Compound & System & Functional & Length of the new Ti-F bond in the product [Å] & Length of the new O-H bond in the product [Å] \\
\hline
fluorinated anatase TiO2(001), with 4.7 terminal F per nm² & etch step *TiF + *O + HF(g) + H2O(g) → *TiF-F + *O-H + H2O(g) (HF splitting its H-F bond over TiF and O, with H2O as the proton's relay), A = 1.28 nm² per surface cell & r2SCAN+rVV10 & 1.77 & 0.97 \\